[r2SCAN-D4/SMD//B3LYP-D4] Si–N bond-breaking reaction between HF and Si(OH)₂-NH in the Si3N4 model ring Si(OH)₂NH(SiH₂NH)₂ under aqueous conditions, 1 M etchant, 3 more waters treated explicitly, associative channel (remark: this method missed its lab check; the change with temperature is unreliable; ωB97M-V's Si-N barriers are far below those from measured etch rates): log10(k_Eyring/s⁻¹) per bond at 80 °C with 1 mol/L etchant = 6.1
[PBE0-D3(BJ)/SMD//B3LYP-D4] aqueous oxidation of the Si-Si bond of SiH(OSiH3)(SiH3)-SiH3 (a cluster model of silicon's native oxide) by peracetic acid, explicit solvation by 3 extra waters, 1 molar etchant, oxidation in more than one elementary step (remark: this method missed its lab check; the change with temperature is unreliable): log10(k_Eyring/s⁻¹) per bond at 80 °C with 1 mol/L etchant = -0.3
[ωB97M-V/C-PCM//B3LYP-D4] wet chemical oxidation of the Si-Si bond in silicon (cluster model Si(OH)₃-SiH₃) by aqueous HO₂⁻, multi-step oxidation in 1 M etchant, no added explicit water molecules (remark: this method missed its lab check; the change with temperature is unreliable; with so few waters the separated reactants lie too high, so the etchant seems too reactive): log10(k_Eyring/s⁻¹) per bond at 80 °C with 1 mol/L etchant = 8.3
[LC-ωPBE-D3(BJ)/SMD//B3LYP-D4] aqueous oxidation of the Si-H bond of Si(OSiH3)3-H (a cluster model of silicon's native oxide) by H2O2 with H3O⁺, 3 additional explicit water molecules, 1 M preassociated etchant, stepwise oxidation (remark: this method missed its lab check; the change with temperature is unreliable): common logarithm of the transition-state theory (TST) rate per bond per second with 1 molar pre-associated etchant at 80 °C = -8.4
[LC-ωPBE-D3(BJ)/SMD//B3LYP-D4] the aqueous cleavage of the Si-O bond of SiF3-OSi(OH)3 (a cluster model of SiO2) by NH3, 3 further explicit waters, etchant at 1 mol/L, associative path (remark: this method missed its lab check; the change with temperature is unreliable): log10(k_Eyring/s⁻¹) per bond at 80 °C with 1 mol/L etchant = 1.5
[LC-ωPBE-D3(BJ)/SMD//B3LYP-D4] F⁻ attack on a Si(GeH₃)₃-GeH₃ cluster representing SiGe with Si–Ge bond rupture in aqueous medium, 1 M etchant, 3 more waters treated explicitly, associative channel (remark: this method missed its lab check; the change with temperature is unreliable; ωB97M-V's barriers for Ge and SiGe are far above those from measured etch rates): log10(k_Eyring/s⁻¹) per bond at 80 °C with 1 mol/L etchant = -7.2
[ωB97M-V/C-PCM//B3LYP-D4] the aqueous cleavage of the Si-O bond of Si(OH)3-OC2H5 (a cluster model of deposited SiO2) by HF2⁻, 3 further explicit waters, etchant at 1 mol/L, associative path (remark: this method missed its lab check; the change with temperature is unreliable): log10(k_Eyring/s⁻¹) per bond at 80 °C with 1 mol/L etchant = 3.7
[DLPNO-CCSD(T)/CBS//B3LYP-D4 plus ωB97M-V/SMD solvation] wet-etch step in which aqueous HF₂⁻ cleaves the Ge-H bond of the Ge cluster model GeH(GeH₃)₂-H, direct reaction in 1 M etchant without forming an adduct, 3 extra explicit solvent waters (remark: this method missed its lab check; the change with temperature is unreliable; ωB97M-V's barriers for Ge and SiGe are far above those from measured etch rates): log10(k_Eyring/s⁻¹) per bond at 80 °C with 1 mol/L etchant = -11.3
[ωB97M-V/C-PCM//B3LYP-D4] rupture of the silicon–carbon bond of the low-k organosilicate model compound SiF₃-CH₃ by the F⁻ anion in an aqueous medium, 1 M etchant, 4 more waters treated explicitly, associative channel (remark: this method missed its lab check; the change with temperature is unreliable): log10(k_Eyring/s⁻¹) per bond at 80 °C with 1 mol/L etchant = -5.7
[PBE0-D3(BJ)/SMD//B3LYP-D4] aqueous YF₂(H₂O)-OY(OH)₂(H₂O) + HF reaction (Y–O cleavage, Y₂O₃ cluster model), microsolvated by 3 extra waters, 1 mol/L etchant, metal binds the entering ligand first (remark: this method missed its lab check; the change with temperature is unreliable; the metal has fewer neighbors than in many solids, so may react far more easily than its film; the metal may hold too few waters; ωB97M-V's barriers on metals are below measured ones; forms with a further bridge, which can be much lower, were left out): log10(k_Eyring/s⁻¹) per bond at 80 °C with 1 mol/L etchant = 7.2
[r2SCAN-D4/SMD//B3LYP-D4] Si-N hydrolysis in Si(OSiH₃)₂(NH₂)-NHSiH₃ (SiON cluster model, aqueous, H₃PO₄-assisted), 1 M etchant, 3 more waters treated explicitly, associative channel (remark: this method missed its lab check; the change with temperature is unreliable; probably overstates the barrier, as another protonated group would leave first; ωB97M-V's Si-N barriers are far below those from measured etch rates): log10(k_Eyring/s⁻¹) per bond at 80 °C with 1 mol/L etchant = 7.5, log10(k_Eyring/s⁻¹) per bond at 160 °C with 1 mol/L etchant = 7.6
[LC-ωPBE-D3(BJ)/SMD//B3LYP-D4] Si-N bond breaking by HF₂⁻(aq) in SiCN modeled as a Si(CH₃)(OH)₂-NHSiH₃ cluster, 1 M etchant, 3 more waters treated explicitly, associative channel (remark: this method missed its lab check; the change with temperature is unreliable; ωB97M-V's Si-N barriers are far below those from measured etch rates): log10(k_Eyring/s⁻¹) per bond at 80 °C with 1 mol/L etchant = 1.5
[LC-ωPBE-D3(BJ)/SMD//B3LYP-D4] aqueous Si(OSiH₃)(OH)₂-OSiH₃ + HF reaction (Si–O cleavage, SiO₂ cluster model), 1 M etchant, 2 more waters treated explicitly, associative channel (remark: this method missed its lab check; the change with temperature is unreliable): log10(k_Eyring/s⁻¹) per bond at 80 °C with 1 mol/L etchant = 0.7
[LC-ωPBE-D3(BJ)/SMD//B3LYP-D4] aqueous reaction between the OH⁻ anion and SiHF₂-H that breaks the Si–H bond, 1 M etchant, 3 more waters treated explicitly, associative channel (remark: this method missed its lab check; the change with temperature is unreliable; another path, with a much lower barrier, may be taken instead): log10(k_Eyring/s⁻¹) per bond at 80 °C with 1 mol/L etchant = 0.2
[DLPNO-CCSD(T)/CBS//B3LYP-D4 plus ωB97M-V/SMD solvation] the aqueous cleavage of the B-N bond of B(OH)2-NHB(NH2)2 (a cluster model of boron nitride) by HF, 3 further explicit waters, etchant at 1 mol/L, associative path (remark: this method missed its lab check; the change with temperature is unreliable): log10(k_Eyring/s⁻¹) per bond at 80 °C with 1 mol/L etchant = 1.1
[DLPNO-CCSD(T)/CBS//B3LYP-D4 plus ωB97M-V/SMD solvation] HF-induced scission of the Ge–O linkage of Ge(OH)₃-OH in the aqueous phase, 1 M etchant, 3 more waters treated explicitly, associative channel (remark: this method missed its lab check; the change with temperature is unreliable): log10(k_Eyring/s⁻¹) per bond at 80 °C with 1 mol/L etchant = 3.6
[LC-ωPBE-D3(BJ)/SMD//B3LYP-D4] the aqueous cleavage of the Ga-As bond of Ga(OH)2(H2O)-AsH2 (a cluster model of GaAs) by H3PO4, no further explicit waters, etchant at 1 mol/L, a path on which the metal first binds the new group (remark: this method missed its lab check; the change with temperature is unreliable; the metal has fewer neighbors than in many solids, so may react far more easily than its film; the metal may hold too few waters; ωB97M-V's barriers on metals are below measured ones): log10(k_Eyring/s⁻¹) per bond at 80 °C with 1 mol/L etchant = 4.3, log10(k_Eyring/s⁻¹) per bond at 160 °C with 1 mol/L etchant = 5.9
[LC-ωPBE-D3(BJ)/SMD//B3LYP-D4] the aqueous oxidation of the Si-Sn bond of SiF3-SnH3 (a cluster model of SiGeSn) by H2O2, 3 further explicit waters, etchant at 1 mol/L, multistep oxidation (remark: this method missed its lab check; the change with temperature is unreliable): log10(k_Eyring/s⁻¹) per bond at 80 °C with 1 mol/L etchant = -0.1
[r2SCAN-D4/SMD//B3LYP-D4] H₃O⁺-mediated hydrolysis of the Si–C bond of the SiC or SiCO model cluster Si(OH)₃-CH₂CH₂SiH₃ in water, explicit solvation by 3 extra waters, 1 molar etchant, dissociative channel (remark: this method missed its lab check; the change with temperature is unreliable; probably too high, as the hydronium must stay beside the bond): log10(k_Eyring/s⁻¹) per bond at 80 °C with 1 mol/L etchant = -14.4, log10(k_Eyring/s⁻¹) per bond at 160 °C with 1 mol/L etchant = -11.0
[PBE0-D3(BJ)/SMD//B3LYP-D4] Ge-Ge scission by OH⁻(aq) (Ge model cluster: GeH₂(OH)-GeH₃), 1 M etchant, 3 more waters treated explicitly, associative channel (remark: this method missed its lab check; the change with temperature is unreliable; ωB97M-V's barriers for Ge and SiGe are far above those from measured etch rates): log10(k_Eyring/s⁻¹) per bond at 80 °C with 1 mol/L etchant = 0.3
[r2SCAN-D4/SMD//B3LYP-D4] the aqueous cleavage of the Si-Si bond of Si(OH)2-Si on an edge of a ten-atom cage cut from silicon and capped with H, as on a (100) face (a cluster model of silicon) by water, 3 further explicit waters, in pure water, direct path with no adduct (remark: this method missed its lab check; the change with temperature is unreliable): base-10 logarithm of the per-bond Eyring rate (s⁻¹) in neat water at 80 °C = 2.8, base-10 logarithm of the per-bond Eyring rate (s⁻¹) in neat water at 160 °C = 3.1
[LC-ωPBE-D3(BJ)/SMD//B3LYP-D4] hydrolysis of the Ga–P bond in the GaP cluster model Ga(OH)₂(H₂O)-PH₂ by H2O in aqueous solution, extra explicit H2O: 3, medium: pure water, reaction: hydrolysis (remark: this method missed its lab check; the change with temperature is unreliable; the metal has fewer neighbors than in many solids, so may react far more easily than its film; the metal may hold too few waters; ωB97M-V's barriers on metals are below measured ones): base-10 logarithm of the per-bond Eyring rate (s⁻¹) in neat water at 80 °C = 3.7, base-10 logarithm of the per-bond Eyring rate (s⁻¹) in neat water at 160 °C = 3.7
[r2SCAN-D4/SMD//B3LYP-D4] Sn–O bond cleavage in Sn(OH)₃-OSn(OH)₃ (a cluster model of SnO₂) by aqueous NH₂OH attacking through its O atom, microsolvated by 3 extra waters, 1 mol/L etchant, metal binds the entering ligand first (remark: this method missed its lab check; the change with temperature is unreliable; the metal has fewer neighbors than in many solids, so may react far more easily than its film; the metal may hold too few waters; ωB97M-V's barriers on metals are below measured ones; forms with a further bridge, which can be much lower, were left out): log10(k_Eyring/s⁻¹) per bond at 80 °C with 1 mol/L etchant = 5.4
[PBE0-D3(BJ)/SMD//B3LYP-D4] the aqueous cleavage of the Si-O bond of Si(OSiH3)(OH)2-OSiH3 (a cluster model of SiO2) by NH3, 3 further explicit waters, etchant at 1 mol/L, associative path (remark: this method missed its lab check; the change with temperature is unreliable): log10(k_Eyring/s⁻¹) per bond at 80 °C with 1 mol/L etchant = -7.1
[PBE0-D3(BJ)/SMD//B3LYP-D4] F⁻ attack on a WO₂(OH)-OWO₂OH cluster representing WO₃ with W–O bond rupture in aqueous medium, microsolvated by 3 extra waters, 1 mol/L etchant, metal binds the entering ligand first (remark: this method missed its lab check; the change with temperature is unreliable; the metal has fewer neighbors than in many solids, so may react far more easily than its film; the metal may hold too few waters; ωB97M-V's barriers on metals are below measured ones; forms with a further bridge, which can be much lower, were left out): log10(k_Eyring/s⁻¹) per bond at 80 °C with 1 mol/L etchant = 7.9
[r2SCAN-D4/SMD//B3LYP-D4] Ge-Si bond breaking by HF₂⁻(aq) in SiGe modeled as a GeH₂(SiH₃)-SiH₃ cluster, direct reaction in 1 M etchant without forming an adduct, 3 extra explicit solvent waters (remark: this method missed its lab check; the change with temperature is unreliable; ωB97M-V's barriers for Ge and SiGe are far above those from measured etch rates): log10(k_Eyring/s⁻¹) per bond at 80 °C with 1 mol/L etchant = -11.7
[PBE0-D3(BJ)/SMD//B3LYP-D4] aqueous SiF₃-OSi(OH)₂F + HF reaction (Si–O cleavage, SiO₂ cluster model), 1 M etchant, 3 more waters treated explicitly, associative channel (remark: this method missed its lab check; the change with temperature is unreliable): log10(k_Eyring/s⁻¹) per bond at 80 °C with 1 mol/L etchant = 8.1
[DLPNO-CCSD(T)/CBS//B3LYP-D4 plus ωB97M-V/SMD solvation] reaction Si(OH)₃-OH + F⁻ (Si–O cleavage, aq), 1 M etchant, 3 more waters treated explicitly, associative channel (remark: this method missed its lab check; the change with temperature is unreliable): log10(k_Eyring/s⁻¹) per bond at 80 °C with 1 mol/L etchant = -0.6
[ωB97M-V/C-PCM//B3LYP-D4] aqueous cleavage of the Si-O bond of Si(CH3)3-OSi(OH)3 (a cluster model of a silylated oxide or low-k film) by OH⁻ with N(CH3)4⁺, with 3 extra water molecules treated explicitly, 1 mol L⁻¹ preassembled etchant, via an associative pathway (remark: this method missed its lab check; the change with temperature is unreliable): common logarithm of the transition-state theory (TST) rate per bond per second with 1 molar pre-associated etchant at 80 °C = -0.1
[ωB97M-V/C-PCM//B3LYP-D4] H₃O⁺-mediated hydrolysis of the Si–C bond of the SiC or SiCO model cluster SiF₃-CH(SiH₃)₂ in water, 1 M etchant, 3 more waters treated explicitly, associative channel (remark: this method missed its lab check; the change with temperature is unreliable; probably too high, as the hydronium must stay beside the bond): log10(k_Eyring/s⁻¹) per bond at 80 °C with 1 mol/L etchant = -18.2, log10(k_Eyring/s⁻¹) per bond at 160 °C with 1 mol/L etchant = -14.6
[LC-ωPBE-D3(BJ)/SMD//B3LYP-D4] aqueous cleavage of the Sn-O bond of Sn(OH)3-OSn(OH)2CH3 (a cluster model of a tin-oxo resist) by F⁻, microsolvated by 3 extra waters, 1 mol/L etchant, metal binds the entering ligand first (remark: this method missed its lab check; the change with temperature is unreliable; the metal has fewer neighbors than in many solids, so may react far more easily than its film; the metal may hold too few waters; ωB97M-V's barriers on metals are below measured ones; forms with a further bridge, which can be much lower, were left out): log10(k_Eyring/s⁻¹) per bond at 80 °C with 1 mol/L etchant = 5.4
[ωB97M-V/C-PCM//B3LYP-D4] acid hydrolysis of the Ge–Te bond in the GeTe cluster model GeH₂(OH)-TeGeH₃ by aqueous H₃O⁺, direct reaction in 1 M etchant without forming an adduct, 3 extra explicit solvent waters (remark: this method missed its lab check; the change with temperature is unreliable; probably too high, as the hydronium must stay beside the bond): log10(k_Eyring/s⁻¹) per bond at 80 °C with 1 mol/L etchant = -7.2, log10(k_Eyring/s⁻¹) per bond at 160 °C with 1 mol/L etchant = -5.2